First-principles data

Formula	System	Theory	Remark	Result
thermal atomic layer deposition of CoSi₂ from CoCl₂ followed by SiH₄ on the Si-terminated CoSi₂(111) surface	doses: 10 Pa for 2 s then 100 Pa for 10 s, with 5 s purges	a mean-field microkinetic model on r2SCAN+rVV10//rev-vdW-DF2 (worse than guessing on published processes)	this model missed its lab check; growth from the precursor alone may be false; some by-products' volatility is assumed; saturation is unsure, as dense layers rebuild the surface; self-limited growth	net Co atom uptake per ALD cycle at 100 °C 0.76 atoms/nm²; net Si atom uptake per ALD cycle at 100 °C 1.5 atoms/nm²
thermal ALD recipe for CoSi with CoCl₂(TMEDA) first, SiH₄ second and H₂ third on (100)-oriented, Co/Si-terminated CoSi	doses: 10 Pa for 2 s then 100 Pa for 10 s then 100 Pa for 10 s, with 5 s purges, tmeda: tetramethylethylenediamine	a mean-field microkinetic model on optB88-vdW//rev-vdW-DF2 (worse than guessing on published processes)	this model missed its lab check; growth from the precursor alone may be false; the precursor already loosens a ligand as it lands; the model has no sink for the precursor's carbon, so any that stays limits growth; some by-products' volatility is assumed; unlimited, CVD-like growth from an endless supply of gas, off the film's composition, with solid C favoured; the amount may depend on the film's assumed reach	net Co atom uptake per ALD cycle at 400 °C 42 atoms/nm²; net Si atom uptake per ALD cycle at 400 °C 85 atoms/nm²